DFT results

Formula	System	Functional	Remark	Result
CH3* + O* → CH2* + OH* on Ru(10-15)	-	harmonic transition-state theory on r2SCAN+rVV10//rev-vdW-DF2	the same calculation in rev-vdW-DF2 missed its lab check on barriers	log10 of the forward reaction rate per site in s⁻¹ at unit coverages and 200 °C -2.3; log10 of the forward reaction rate per site in s⁻¹ at unit coverages and 300 °C 0.3; log10 of the forward reaction rate per site in s⁻¹ at unit coverages and 400 °C 2.1; log₁₀(k_−1/s⁻¹), reverse step, per site with θ = 1 for each reacting adsorbate, T = 300 °C 2.3
Mo(110) surface step *Mo(acac)2 → *Mo(CH3C(O)CC(CH3)O)(acac) + *H	acac: acetylacetonate	harmonic transition-state theory on r2SCAN+rVV10//rev-vdW-DF2	the same calculation in rev-vdW-DF2 missed its lab check on barriers	log10(kf/s⁻¹) at 200 °C 0.5; log10(kf/s⁻¹) at 300 °C 2.8; log10(kf/s⁻¹) at 400 °C 4.4; log₁₀(k_−1/s⁻¹), reverse step, per site with θ = 1 for each reacting adsorbate, T = 300 °C -2.7
the reaction BOC(CF3)(CHC(CF3)(O))* → hfac* + B* on Ir(211)	hfac: hexafluoroacetylacetonate	harmonic transition-state theory on r2SCAN+rVV10//rev-vdW-DF2	the same calculation in rev-vdW-DF2 missed its lab check on barriers	log10(kf/s⁻¹) at 200 °C 1.9; log10(kf/s⁻¹) at 300 °C 3.8; log10(kf/s⁻¹) at 400 °C 5.2; log₁₀(k_−1/s⁻¹), reverse step, per site with θ = 1 for each reacting adsorbate, T = 300 °C 5.9
Rh(CH2CHCH2)* + O* -> Rh* + CH2CH(CH2)O* on rhodium(211)	-	harmonic transition-state theory on RPBE//rev-vdW-DF2	-	log10 of the forward reaction rate per site in s⁻¹ at unit coverages and 200 °C -9.4; log10 of the forward reaction rate per site in s⁻¹ at unit coverages and 300 °C -5.7; log10 of the forward reaction rate per site in s⁻¹ at unit coverages and 400 °C -3.0; log₁₀(k_−1/s⁻¹), reverse step, per site with θ = 1 for each reacting adsorbate, T = 300 °C 8.2